First-principles data

optB88-vdW gives Ca6Mg2CN (P4/mmm) (1 + 1 superlattice) a calculated band gap E_g of 0.00 eV.
HISS gives TaNbN2 (Pmma) (3 + 3 superlattice) a calculated band gap E_g of 0.00 eV.